Q: What does r2SCAN give for an O atom (bonded to 1 In and 2 Ga; 2.57 Å from the defect) at an O vacancy holding two H (charge 0; as two H on metals; the missing O was bonded to 2 Ga and 1 Zn; nearest metals Ga at 1.7 Å, Ga at 1.9 Å, Zn at 3.4 Å, In at 3.9 Å and Ga at 4.1 Å) in InGaZnO4 (amorphous, low density, 5.24 g/cm³) (remark: such values missed their lab check; a learned potential made the glass)?
A: The oxygen-17 quadrupolar coupling C_Q is 6.12 MHz and the quadrupolar asymmetry is 0.47.